Simulation summary

Au3In3N2Sb2 [P4mm] (at 1 GPa) was studied in MACE-MPA-0 (machine-learned potential), where its volume equals 20.8 Å³ per atom. Heusler Co2VSi (at the lattice parameters of Co2FeSi) was studied in RPBE, where its lowest optical phonon at the zone centre (negative if imaginary) equals 238.6 cm⁻¹. Within GW (G0W0 from PBE), Cs3Sb [Fm-3m] (at 2 GPa) is found to have a calculated band gap of 1.50 eV. In experiments on Cs3Sb (cubic) at ambient pressure, the band gap is 1.6 eV. Zr3TiN4 [P4/mmm] ((001) plane strained biaxially by +1.5%) was studied in PET-MAD-S 1.6 (machine-learned potential), where its volume equals 11.9 Å³ per atom.